{"formula": "reaction (CH3)2NNH2* → N(CH3)2* + NH2* on Ru(0001) precovered with 1.3 cod per nm²", "case": "1.59 nm² cell, cod: 1,5-cyclooctadiene", "xc": "optB88-vdW//rev-vdW-DF2", "remark": "the same calculation in rev-vdW-DF2 missed its lab check on clean surfaces' barriers; the clean surface's cell may differ in width", "transition-state energy relative to that on the clean surface, both referenced to the gas phase [eV]": 0.28}